First-principles data

[rev-vdW-DF2] the reaction TiI4* + Al* → TiI3* + AlI* on Al-terminated γ-TiAl(110) precovered with 17.5 Al per nm², 1.37 nm² cell: titanium-iodine distance in the activated complex (bond being broken) = 3.58 Å, I···Al distance in the TS geometry (bond making) = 3.83 Å, abs(ν_imag) at the TS, rigid slab = 28 1/cm, total net Bader charge of the adsorbed species in the TS geometry = -1.56 e, ZPE correction to the forward barrier = -0.01 eV